DFT results

Task: estimate the r2SCAN result for an O atom (bonded to 3 In and 1 Ga; 2.37 Å from the defect) at an O vacancy (charge +2; the missing O was bonded to 2 In and 1 Ga; nearest metals In at 2.4 Å, Ga at 2.5 Å, In at 2.6 Å, Ga at 3.2 Å and In at 3.4 Å) in amorphous InGaZnO4 of low density (5.24 g/cm³) (remark: such values missed their lab check; a learned potential made the glass).
Answer: ¹⁷O NMR quadrupolar coupling parameter C_Q 0.75 MHz and quadrupole asymmetry parameter η 0.83

Q: What does HSE06 on r2SCAN geometries give for an O atom (bonded to 1 In and 2 Ga at 1.84 to 2.19 Å) in a-In–Ga–Zn–O with cation ratio In:Ga:Zn = 1:3:2 (defect-free, quenched sample 5) (remark: such values missed their lab check; a learned potential made the glass)?
A: The ¹⁷O NMR quadrupolar coupling parameter C_Q is 4.53 MHz.

Q: What does HSE06 on r2SCAN geometries give for an O atom (bonded to 4 Zn; 3.01 Å from the defect) at an O vacancy holding one H (charge +1; as H on metal; the missing O was bonded to 1 In and 3 Zn; nearest metals Zn at 1.7 Å, In at 2.2 Å, Zn at 2.4 Å, Zn at 2.5 Å and In at 3.3 Å) in non-crystalline In-Zn oxide of metal composition In:Zn = 1:1 (remark: such values missed their lab check; a learned potential made the glass)?
A: The ¹⁷O NMR quadrupolar coupling parameter C_Q is 2.81 MHz.

Q: What does r2SCAN give for an O atom (bonded to 1 In and 2 Ga; 2.81 Å from the defect) at an O vacancy holding two H (charge +2; as one H on metal and a hydroxyl; the missing O was bonded to 3 In and 1 Ga; nearest metals In at 2.1 Å, Ga at 2.1 Å, In at 2.4 Å, In at 2.6 Å and In at 3.3 Å) in amorphous In-Ga oxide (In:Ga = 2:1) (remark: such values missed their lab check; a learned potential made the glass)?
A: The ¹⁷O NMR quadrupolar coupling parameter C_Q is 6.09 MHz and the quadrupole asymmetry parameter η is 0.63.

Task: estimate the r2SCAN result for an O atom (bonded to 1 In and 3 Zn; 3.85 Å from the defect) at interstitial H (charge -1; as a hydroxyl; nearest metals Zn at 2.2 Å, Zn at 2.3 Å, In at 2.5 Å, In at 2.6 Å and In at 2.6 Å) in amorphous In-Zn oxide (In:Zn = 1:3) (remark: such values missed their lab check; a learned potential made the glass; it may ionize in a larger cell; metals trap two of the electrons, and in HSE06 such forms are almost never as stable as charge +1; includes a lasting rearrangement of the glass).
Answer: ¹⁷O NMR quadrupolar coupling parameter C_Q 2.08 MHz and quadrupole asymmetry parameter η 0.73

Q: What does LAK on r2SCAN geometries give for an O atom (bonded to 4 Zn; 3.38 Å from the defect) at an O vacancy (charge 0; the missing O was bonded to 1 In and 3 Zn; nearest metals In at 1.3 Å, Zn at 1.7 Å, Zn at 2.4 Å, Zn at 2.6 Å and Zn at 3.5 Å) in non-crystalline In-Zn oxide of metal composition In:Zn = 1:2 (remark: such values missed their lab check; a learned potential made the glass)?
A: The ¹⁷O NMR quadrupolar coupling parameter C_Q is 2.69 MHz.

Task: estimate the r2SCAN result for an O atom (bonded to 2 In and 1 Ga at 1.85 to 2.22 Å) in non-crystalline In-Ga oxide of metal composition In:Ga = 1:1 (defect-free, quenched sample 2) (remark: such values missed their lab check; a learned potential made the glass; the sign means little, as η is near 1).
Answer: ¹⁷O NMR quadrupolar coupling parameter C_Q 2.87 MHz and quadrupole asymmetry parameter η 0.93

Task: estimate the HSE06 on r2SCAN geometries result for an O atom (bonded to 2 In and 2 Zn at 2.00 to 2.21 Å) in a-In–Ga–Zn–O with cation ratio In:Ga:Zn = 5:1:3 (defect-free, quenched sample 4) (remark: such values missed their lab check; a learned potential made the glass).
Answer: ¹⁷O NMR quadrupolar coupling parameter C_Q -3.34 MHz